With r2SCAN with hybrid band edges, we obtain for a-Ba0.8Si0.2O1.2 deposited on GaN (remark: a learned potential made the glass; this method missed its lab check) a valence-band edge of the semiconductor above that of the insulator of 0.195 eV.
Calculations on HfTe2(0001)/rhombohedral GeTe(11-20) with r2SCAN+rVV10 with HSE06 band edges (remark: this method failed a lab check: a barrier's change between two metals on one substrate) yield a p-type SBH of -0.07 eV.